Computed values

1. [VO(C3H2O4)(OH)(H2O)2]⁰(aq), distorted octahedral, singlet, ligand bound by 2 carboxyl O; ligand, in any protonation state: malonate: ωB97M-V/SMD//B3LYP-D4 with no outer waters lowest Wiberg bond order from V to the ligand's carboxyl O 0.48, highest Wiberg bond order from V to the ligand's carboxyl O 0.66, Wiberg bond order from V to oxo 2.16, Wiberg bond order from V to hydroxide 1.02, lowest Wiberg bond order from V to water 0.13, highest Wiberg bond order from V to water 0.31
2. gold cluster (n = 3) on a bare TiN(111) substrate with an titanium-terminated surface, minimum-energy piled-up or vertical arrangement: PBEsol (remark: the program warned about an electronic state; the slab's magnetism may be an artefact) shortest Au-Au distance within the cluster 2.64 Å, shortest distance to a surface Ti atom 2.66 Å, net Bader charge on the cluster -1.83 e, net Hirshfeld spin moment on the cluster 0.2 μB, adhesion energy against the free cluster frozen in this shape (positive if bound) 7.84 eV
3. gaseous SiMe2(NHtBu)⁻, singlet, anion of: (tert-butylamido)dimethylsilicon: ωB97X-D3(BJ) shortest Si-C distance (center to ligand) 1.940 Å, longest Si-C distance (center to ligand) 1.956 Å, Si-N distance 1.830 Å, C-Si-C angle 96 degrees, smallest C-Si-N angle 96 degrees, largest C-Si-N angle 100 degrees
4. dissociation of TaOBr2 into TaBr2 and O in the gas phase: B2GP-PLYP-D3(BJ)//ωB97X-D3(BJ) (remark: not checked against measurements; a ground state's spin is unsure) bond dissociation energy at 0 K 8.30 eV
5. reaction Ta(NH3)Cp(CO)* → Ta(NH2)Cp(CO)* + H* on N-terminated ε-TaN(10-11): rev-vdW-DF2 (remark: this method missed its lab check; the barrier may be far too high, as the path may not begin at the reactant's lowest pose) activation barrier from the adsorbed reactant 1.07 eV
6. amorphous MoO3 with 4.1 OH per nm² (a model of molybdenum's native oxide), tetrakis(ethylmethylamido)hafnium adsorbed, 1.46 nm² cell, gas at 10 Pa: transition-state theory on r2SCAN+rVV10 (remark: not checked against measurements; an electron probably moves on adsorption; one patch of a glass that a learned potential made) log10 of the equilibrium fractional coverage by the intact molecule, ignoring reactions (250 °C) 0.0
7. SiBr3N(CH3)2_ads → SiBr2N(CH3)2_ads + Br_ads on silicon-terminated NbSi2(10-12): harmonic transition-state theory on RPBE//rev-vdW-DF2 (remark: the reactant is unbound in this method, so this means little) log10 of the forward rate constant in s⁻¹ (200 °C) 8.6, log10 of the forward rate constant in s⁻¹ (300 °C) 9.4, log10 of the forward rate constant in s⁻¹ (400 °C) 10.0
8. 3R-MoS2 (R3m, No. 160), Fe(Mo), dopant-favourable growth limit, (Δμ_Fe, Δμ_Mo) = (-0.44, -1.71) eV with respect to the elements: r2SCAN+rVV10 with HSE06 band edges (remark: the defect may not keep this charge in a larger cell; not checked against measurements) formation energy with Fermi level at valence band top (charge +2) 2.35 eV
9. (100) face of β-ZrF4, reaction Zr* + 4 F* + 2 SiI4(g) → Zr vacancy + ZrF2I2(g) + 2 SiFI3(g) at a top Zr atom (originally bonded to 6 F), lateral cell area of 1.54 nm²: HSE06-D3(BJ)//r2SCAN+rVV10 (remark: r2SCAN+rVV10 missed its lab check on which materials etch) overall reaction energy per atom removed 2.80 eV
10. diamond-cubic Ge (Fd-3m, No. 227), B(Ge)–V(Ge) center, at the measured lattice, charge 0, spin 1/2, about Cs symmetry, nucleus: Ge with 4 Ge at 2.45 to 2.48 Å, 5.95 Å from the atom with the most spin, mean of 2 alike: HSE06 (remark: sensitive to the k-mesh) net spin on the atom (in its Voronoi cell) 0.027 electrons, net s spin on the atom (in its PAW sphere) 0.005 electrons, net p spin on the atom (in its PAW sphere) 0.012 electrons
11. Hf0.5Zr0.5O2 (polar orthorhombic Pca2₁) doped with Dy on 6.25% of the cation sublattice and charge-balanced by vacancies on 1.56% of O sites, all stresses relaxed to zero, one SQS model Hf15Zr15Dy2O63, homogeneous (not domain-wall) switching with polar and spacer layers swapped: r2SCAN+rVV10 (remark: 4f levels left out) volume per cation site (at the transition state) 33.87 Å³, calculated band gap (at the transition state) 4.08 eV
12. dissociative electron capture by gaseous SnBr3I to give SnBr2I + Br⁻: r2SCAN-D4//ωB97X-D3(BJ) (remark: not checked against measurements) thermochemical threshold energy at 0 K -0.47 eV
13. CCC on the mixed aluminum/rhodium-terminated RhAl (110) surface: optB88-vdW//rev-vdW-DF2 (remark: the same calculation in rev-vdW-DF2 missed its lab check) formation energy (against CH4(g) and H2(g)) 6.49 eV
14. bare NiAl (110) substrate, C atom (bonded to 2 H, N and C) of intact adsorbed HNEtMe, surface coverage 1.08 nm⁻²: r2SCAN on r2SCAN+rVV10 geometries Bader charge of C (ground state) 0.32 e
15. amorphous multicomponent oxide with In, Ga and Zn cations in a mole ratio of 3:1:1, In atom (neighbours O at 2.07, 2.11, 2.13, 2.16 and 2.22 Å; nearest metal In at 3.25 Å; 3.79 Å from the defect) at an O vacancy (charge +1; the missing O was bonded to 1 In and 3 Zn; nearest metals In at 2.1 Å, Zn at 2.2 Å, Zn at 2.5 Å, Zn at 2.7 Å and Zn at 3.3 Å): LAK on r2SCAN geometries (remark: not checked against measurements; a learned potential made the glass; it may ionize in a larger cell; the isotropic part lacks core polarization; this form is never the stable one in HSE06) isotropic ¹¹⁵In hyperfine coupling 146 MHz, principal ¹¹⁵In hyperfine value (smallest in size) 144 MHz, principal ¹¹⁵In hyperfine value (middle in size) 144 MHz, principal ¹¹⁵In hyperfine value (largest in size) 149 MHz
16. the aqueous cleavage of the Si-Si bond of Si(OH)-Si under the dimer of a nine-atom cage cut from Si(100) and capped with H (a cluster model of silicon) by water, 3 further explicit waters, in pure water, an alternative to the lowest path found, associative path: PBE0-D3(BJ)/SMD//B3LYP-D4 (remark: this method missed its lab check) Gibbs energy barrier at 25 °C (largest rise from the reactants or any minimum reached first) 88.9 kJ/mol